* low-density a-InGaZnO<sub>4</sub> model with ρ = 5.24 g·cm⁻³, H atom (of a hydroxyl; nearest O at 0.967 and 2.70 Å; its O has Ga at 1.93 Å (which has 4 O), In at 2.36 Å (6 O), Zn at 2.44 Å (5 O)) at interstitial H (charge +1; as a hydroxyl; nearest metals Ga at 2.5 Å, Zn at 2.7 Å, In at 2.9 Å, Ga at 3.0 Å and In at 3.0 Å): r2SCAN (remark: such values missed their lab check, which had only other elements; a learned potential made the glass) quadrupole coupling C_Q of ²H 0.301 MHz, field-gradient asymmetry η 0.02
* Pca2₁ ZrO<sub>2</sub> with Ca on 3.12% and Nb on 6.25% of the cation sites, 0 GPa, Zr<sub>29</sub>Nb<sub>2</sub>CaO<sub>64</sub> quasirandom supercell, single configuration: r2SCAN+rVV10 volume per cation site 33.87 Å³, mean polar displacement of the anions from their fluorite sites 0.289 Å
* amorphous SiO<sub>2</sub> with 4.1×10¹⁴ OH/cm², tricarbonyl(trimethylenemethane)ruthenium adsorbed on a full inhibitor layer of butylphosphonic acid (bound by BuPO3H2 + OH* → PC4H10O3* + H2O; 3.4 per nm²), lateral cell area: 1.45 nm²: transition-state theory on HSE06-D3(BJ)//r2SCAN+rVV10 (remark: not checked against measurements; one patch of a glass that a learned potential made; the slab has a lower form; with estimated vibrations) Arrhenius activation energy of molecular desorption (250 °C) 0.53 eV, log10 of the rate constant of molecular desorption in s⁻¹ (150 °C) 11.2, log10 of the rate constant of molecular desorption in s⁻¹ (250 °C) 12.5
* gaseous MnH2, name: manganese dihydride: ωB97M-V//ωB97X-D3(BJ) change in the cation's energy on relaxing from the neutral's geometry (the cation is rearranged) -1.69 eV, change in the anion's energy on relaxing from the neutral's geometry 0.00 eV
* diamond cubic Si [Fd-3m], Al on Si's site next to interstitial Cr, charge 0, spin 5/2, about C3v symmetry, nucleus: Cr with 9 Si at 2.50 to 2.77 Å and 1 Al at 2.51 Å, part of the defect and with the most spin: DD-PBE0 on HSE06 geometries (remark: transition-metal guests' couplings missed their lab check; the orbital term is left out, and may be large) isotropic ⁵³Cr hyperfine coupling a 15.0 MHz, axial ⁵³Cr hyperfine coupling b (A∥ = a + 2b) 0.05 MHz
* gaseous PtF⁺, triplet, cation of: platinum monofluoride: ωB97X-D3(BJ) (remark: a ground state's spin is unsure) zero-point energy 0.043 eV, harmonic wavenumber 700 cm-1
* amorphous In-Zn-O with In:Zn = 1:1, O atom (bonded to 4 In at 2.10 to 2.22 Å), defect-free quenched configuration #1: r2SCAN with semicore states (remark: such values missed their lab check; a learned potential made the glass) quadrupole coupling C_Q of ¹⁷O -1.65 MHz
* dissociation of adsorbed CHNH into adsorbed CNH and H on the Ni/Si-terminated NiSi(111) surface: r2SCAN+rVV10//rev-vdW-DF2 (remark: the same calculation in rev-vdW-DF2 missed its lab check) activation barrier from the adsorbed reactant 1.58 eV
* hydroxylated α-Al2O3(0001), with 15.3 bridging OH per nm², ordered monolayer of the aminosilane C12H29NSi (O-H* + R-SiMe2(NMe2) → O-SiMe2R* + HNMe2, R = octyl), 2.56 molecules per nm², 2 per cell: optB88-vdW on rev-vdW-DF2 geometries (remark: not checked against measurements) reaction energy per molecule (from the uncoated surface and the gas, negative if favourable) -1.09 eV
* layer of atomic N on the Mo(110) surface, N areal density 10.7 atoms nm⁻²: RPBE on rescaled rev-vdW-DF2 geometries (remark: the same calculation in rev-vdW-DF2 missed its lab check on pure metals) mean adsorption energy per N atom (N taken from gaseous NH3 minus 3/2 H2, negative if exothermic) -0.14 eV
* aqueous reaction of water with the TiO<sub>2</sub> model cluster Ti(OH)<sub>2</sub>F-OTi(OH)<sub>3</sub> that breaks the Ti–O bond, extra explicit H2O: 3, medium: pure water, reaction: hydrolysis: ωB97M-V/SMD//B3LYP-D4 (remark: this method missed its lab check; includes the metal's uptake of water; the metal may hold too few waters; forms with a further bridge, which can be much lower, were left out) electronic energy of the reactant complex relative to the separated reactants -69.8 kJ/mol, electronic energy of the transition state relative to the separated reactants (Ti-O breaks) -24.6 kJ/mol, electronic energy of the product complex relative to the separated reactants -27.6 kJ/mol
* CH2CHCCH adsorbed on Co/Si-terminated CoSi2(110): detailed balance with unit sticking on r2SCAN+rVV10//rev-vdW-DF2 (remark: the same calculation in rev-vdW-DF2 missed its lab check on binding energies) log10 of the desorption rate constant in s⁻¹ (200 °C) -13.1, log10 of the desorption rate constant in s⁻¹ (300 °C) -7.4, log10 of the desorption rate constant in s⁻¹ (400 °C) -3.5
* monoclinic (P21/c) Hf0.5Zr0.5O2 with Sr on 6.25% of the cation sites and compensating vacancies on 3.12% of the O sites, stress-free, one quasi-random Hf15Zr15Sr2O62 cell: r2SCAN mean static permittivity (at fixed strain) 19.1, lowest principal static permittivity (at fixed strain) 16.0, middle principal static permittivity (at fixed strain) 20.3, highest principal static permittivity (at fixed strain) 20.9
* CHNH adsorbed on Mo/Si-terminated tetragonal MoSi2(110): rev-vdW-DF2 (remark: this method missed its lab check) formation energy (against CH4(g), NH3(g) and H2(g)) 0.41 eV
* HF<sub>2</sub>⁻-mediated Si–N bond breaking in the SiF<sub>3</sub>-NHSiH<sub>3</sub> cluster model of silicon nitride in water, 3 additional explicit H₂O, etchant at 1 mol L⁻¹, associative reaction path: ωB97M-V/C-PCM//B3LYP-D4 (remark: this method missed its lab check) Gibbs energy of the reactant complex relative to the separated reactants (25 °C) 28.3 kJ/mol, Gibbs energy of the first intermediate relative to the separated reactants (adduct, 25 °C) -21.4 kJ/mol, Gibbs energy of the second intermediate relative to the separated reactants (adduct, 25 °C) -1.0 kJ/mol, Gibbs energy of the third transition state relative to the separated reactants (Si-O forms, 25 °C) 1.7 kJ/mol, Gibbs energy of the third intermediate relative to the separated reactants (adduct, 25 °C) -47.9 kJ/mol, Gibbs energy of the fourth transition state relative to the separated reactants (Si-N breaks and H transfer, 25 °C) -27.4 kJ/mol
* amorphous SiO_x network with stoichiometry x = 1.75 (represented by Si<sub>40</sub>O<sub>70</sub>), reaction Si-O + NH3 → Si-NH2 + H-O of one molecule with one Si-O bond, at the top of the barrier, for one 1.63 Å bond picked for a low TS, first shell of attacked Si: 4 O, of leaving O: 2 Si, angle at that O: 140°: r2SCAN+rVV10 (remark: the glass is a bond-switching model) imaginary wavenumber with the rest of the glass held still 508 cm-1, distance from the attacked Si to the leaving O 2.35 Å, distance from the attacked Si to the molecule's N 1.80 Å, distance from the molecule's N to the transferred H 1.18 Å, distance from the leaving O to the transferred H 1.31 Å